tetragonal ZnAgAuPt(110) (P4mm, no. 99), 8.1 Å slab by HSE06 hybrid DFT (remark: doubtful: it includes the strain energy of another functional's geometry) => E_surf 1.2 J m⁻²
tetragonal W4VTa3(110) (P4/mmm, no. 123), 4.5 Å slab by r2SCAN meta-GGA => E_surf 3.1 J m⁻²
orthorhombic BiSc5(010) (Cmmm, no. 65), 13.9 Å slab by HSE06 hybrid DFT (remark: doubtful: it includes the strain energy of another functional's geometry) => E_surf 1.5 J m⁻²
Mg3RhCu2In3 (P-62m), (10-10) surface, 13.1 Å film by DFT (PBEsol) => E_surf 0.9 J m⁻²
tetragonal NbRbFr2Te4(100) (I-42m, no. 121), 9.2 Å slab by DFT (PBEsol) (remark: doubtful: the cells may differ in a second way, such as a distortion that only some of them made, so their differences needn't come from the stated change) => E_surf 0.1 J m⁻²
trigonal NbHf2C3(10-10) (P-3m1, no. 164), 8.4 Å slab by SevenNet-l3i5 (machine-learned potential) => E_surf 3.5 J m⁻²
BaAgSF (P4/nmm), (100) surface, 8.4 Å film by BEEF-vdW (remark: doubtful: it includes the strain energy of another functional's geometry) => E_surf 0.6 J m⁻²
In5N2As2Sb (R3m), (11-20) surface, 4.0 Å film by PET-OMAD-S (machine-learned potential) => E_surf 0.3 J m⁻²
orthorhombic Sn2IrEu(001) (Cmcm, no. 63), 3.7 Å slab by DFT (PBEsol) => E_surf 1.2 J m⁻²
rhombohedral W2Zr2C3(11-20) (R-3m, no. 166), 4.7 Å slab by r2SCAN meta-GGA => E_surf 3.2 J m⁻²
tetragonal AgLuTe2(100) (P-42_1m, no. 113), 10.3 Å slab by r2SCAN+D3(BJ)-ATM+SOC (remark: doubtful: it includes the strain energy of another functional's geometry) => E_surf 0.6 J m⁻²
orthorhombic barium metaniobate(100) (Pbam, no. 55), 9.1 Å slab by HSE06 hybrid DFT => E_surf 0.7 J m⁻²